DFT results

the (010) Si₅C₂N₄ surface in Cmc2₁, No. 36 was studied in DFT (r2SCAN), where its surface energy σ equals 3.2 J/m^2.

Within DFT (r2SCAN), Ba₂Ni₂Cu in P6₃mc, No. 186 is found to have a magnetization M of 0.0 μ_B/atom.

Cs₂MgSnTe₄ in I4̄2m, No. 121 was studied in hybrid DFT (HSE06), where its calculated minimum vertical gap between the valence and conduction bands equals 2.20 eV and its calculated band gap in the presence of spin-orbit coupling equals 1.55 eV.

Within r2SCAN+rVV10, LaMn₂ThTe₈ in P4mm, No. 99 is found to have a shear modulus G of 15 GPa and a Young modulus of 38 GPa.